{"compound": "OH-terminated amorphous HfO2 (6.7 OH nm⁻²)", "system": "reaction O-H* + Hf(NO3)4 → O-Hf(NO3)3* + HNO3 at a full inhibitor layer of acetylacetone (enol) (bound by Hacac + OH* → C5H7O2* + H2O; 3.3 per nm²), cell footprint 1.19 nm²", "method": "HSE06-D3(BJ)//r2SCAN+rVV10", "remark": "not checked against measurements; one patch of a glass that a learned potential made; the inhibitors move aside, over an unknown barrier", "reaction energy (from the separated reactants to the adsorbed products) [eV]": 0.06, "reaction energy (from the separated reactants to the separated products) [eV]": 0.74}